Calculated properties

When Co4CN in Fdd2 is calculated with GGA-PBEsol, the volume is 9 Å³ per atom.